ZrNiGe2 (P4/nmm) by DFT-r2SCAN (remark: the magnetic order is undecided) => largest atomic moment 0.51 μB, magnetisation 0.11 T, size of the spin polarisation at Fermi level 10 %, lead of parallel spins over the best other order 0.0 meV per magnetic atom
Pr5UN6 (C2/m, no. 12) by r²SCAN+rVV10 (remark: 4f moments left out) => largest atomic moment 0.81 μB, magnetisation 0.05 T, size of the spin polarisation at Fermi level 1 %, lead of parallel spins over the best other order 7 meV per magnetic atom